DFT results

crystal & symmetry & method & wavelength of the dip in R(λ) [nm] & reflectivity at the dip [%] \\
\hline
NbBS & P$\bar{3}$m1, No. 164 & r2SCAN+rVV10 & 740 & 37 \\
La$_4$Ir$_2$Ag intermetallic & R$\bar{3}$m, No. 166 & r2SCAN+rVV10 & 430 & 36 \\
zirconium titanium carbide (ZrTi$_2$C$_3$) & P$\bar{3}$m1, No. 164 & r2SCAN & 440 & 43 \\
hafnium titanium nitride (Hf$_3$TiN) & Pm$\bar{3}$m, No. 221 & r2SCAN & 430 & 41 \\
Ti3V2Zn & P4/mmm & r2SCAN & 520 & 48 \\
ScCu$_3$ intermetallic & Pmmn, No. 59 & r2SCAN & 510 & 45 \\
PrCuPb intermetallic & P6$_3$/mmc, No. 194 & r2SCAN & 460 & 38 \\
Li$_2$MgHg$_3$ intermetallic & P4/mmm, No. 123 & r2SCAN & 650 & 80 \\
CePa$_8$ intermetallic & I4/mmm, No. 139 & r2SCAN & 400 & 63 \\
MgNi$_2$Ga$_2$ intermetallic & P$\bar{3}$m1, No. 164 & r2SCAN & 520 & 33 \\
CaLaPdZn intermetallic & F$\bar{4}$3m, No. 216 & r2SCAN & 690 & 33 \\
MgGa$_2$ intermetallic & P6$_3$/mmc, No. 194 & r2SCAN & 500 & 70 \\
K$_3$Hg$_4$ intermetallic & Immm, No. 71 & r2SCAN & 510 & 18 \\
YCuSbO & P4/nmm, No. 129 & r2SCAN & 600 & 12 \\
VCo5Ga2 & I4/mmm & r2SCAN & 560 & 56 \\
yttrium magnesium silicide (Y$_2$MgSi$_2$) & P4/mbm, No. 127 & r2SCAN & 410 & 45 \\
CrRu$_2$Ir intermetallic & P4/mmm, No. 123 & r2SCAN & 660 & 65 \\
magnesium arsenide (Mg$_4$As$_3$) & I$\bar{4}$3d, No. 220 & r2SCAN & 750 & 14 \\
CaNi2Zn3 & P6/mmm & r2SCAN & 630 & 47 \\
La$_6$AgAl$_5$ intermetallic & Cmmm, No. 65 & r2SCAN & 560 & 56 \\
Cu$_2$AsS$_4$ & I$\bar{4}$2m, No. 121 & r2SCAN & 530 & 16 \\
Sc$_2$Rh$_3$In intermetallic & P$\bar{3}$m1, No. 164 & r2SCAN & 410 & 36 \\
Sr2Ir2AlSi & P4mm & r2SCAN & 400 & 33 \\
lanthanum palladium phosphide (La$_4$Pd$_{12}$P) & I4mm, No. 107 & r2SCAN & 530 & 44 \\